DFT results

gas-phase dissociative electron attachment e⁻ + Si(vinyl) → Si⁻ + C2H3
functional: B2GP-PLYP-D3(BJ)//ωB97X-D3(BJ)
remark: not checked against measurements
reaction threshold energy from thermochemistry at 0 K: 2.16 eV

gas-phase dissociative ionization e⁻ + InCl(OiPr) → InCl + OiPr⁺ (rearranged) + 2 e⁻
functional: CCSD(T)//ωB97X-D3(BJ)
remark: not checked against measurements
reaction threshold energy from thermochemistry at 0 K: 6.84 eV

gas-phase dissociative electron attachment e⁻ + Si(nBu)F2 → Si(nBu)F⁻ + F
functional: r²SCAN-D4//ωB97X-D3(BJ)
remark: not checked against measurements
reaction threshold energy from thermochemistry at 0 K: 4.81 eV

electron ionization of gaseous SiCl(NCO) with neutral loss of SiCl to leave NCO⁺ and 2 free electrons
functional: CCSD(T)//ωB97X-D3(BJ)
remark: not checked against measurements
reaction threshold energy from thermochemistry at 0 K: 16.40 eV

reaction Te(CF3)Cl(g) + e⁻ → TeCl⁺(g) + CF3(g) + 2e⁻
functional: r²SCAN-D4//ωB97X-D3(BJ)
remark: not checked against measurements
reaction threshold energy from thermochemistry at 0 K: 10.71 eV

gas-phase dissociative ionization e⁻ + EtSH → CH2SH + CH3⁺ + 2 e⁻, parent molecule: ethanethiol
functional: r²SCAN-D4//ωB97X-D3(BJ)
remark: not checked against measurements
reaction threshold energy from thermochemistry at 0 K: 13.32 eV

the gas-phase dissociative electron attachment e⁻ + SbCl2I → SbCl2⁻ + I
functional: CCSD(T)//ωB97X-D3(BJ)
remark: not checked against measurements; a ground state's spin is unsure
reaction threshold energy from thermochemistry at 0 K: 0.21 eV

O-loss channel forming WO(OH)2⁻ in DEA to gaseous WO2(OH)2
functional: B2GP-PLYP-D3(BJ)//ωB97X-D3(BJ)
remark: not checked against measurements
reaction threshold energy from thermochemistry at 0 K: 6.33 eV